Simulation summary

* amorphous form of InGaZnO4, O atom (neighbours Ga at 2.05 Å (which has 6 O), In at 2.11 Å (6 O), In at 2.15 Å (3 O), In at 2.25 Å (5 O); 2.14 Å from the defect) at an O vacancy (charge 0; the missing O was bonded to 3 In and 1 Ga; nearest metals In at 1.7 Å, In at 2.2 Å, Ga at 2.2 Å, In at 2.3 Å and Ga at 3.5 Å), broadening of 1 eV, energy axis shifted so the ZnO peak matches experiment: LAK with a full core hole on r²SCAN geometries (remark: such values missed their lab check; a learned potential made the glass; it may ionize in a larger cell) O K-edge XANES onset energy at σ = 0.25 Mb 531.42 eV, O K-edge XAS centroid (528–548 eV) 538.51 eV, O K-edge NEXAFS peak position (1st of 4) 534.7 eV, O K-edge absorption peak energy (2nd of 4 peaks) 539.7 eV, O K-edge XAS peak energy E_peak (3rd of 4) 541.4 eV, position of the 4th of 4 absorption peaks at the O K edge 546.6 eV
* amorphous oxide with a metal composition of In:Ga:Zn = 1:3:2, O atom (neighbours Ga at 1.85 Å (which has 4 O), Ga at 1.93 Å (4 O), Ga at 2.05 Å (5 O)), quenched structure 2, no defects, broadening of 1 eV, energy axis shifted so the ZnO peak matches experiment: r²SCAN with half a core hole (remark: such values missed their lab check; a learned potential made the glass) O K-edge XANES onset energy at σ = 0.25 Mb 532.66 eV, O K-edge XAS centroid (528–548 eV) 538.95 eV, O K-edge NEXAFS peak position (1st of 2) 534.8 eV, O K-edge absorption peak energy (2nd of 2 peaks) 537.7 eV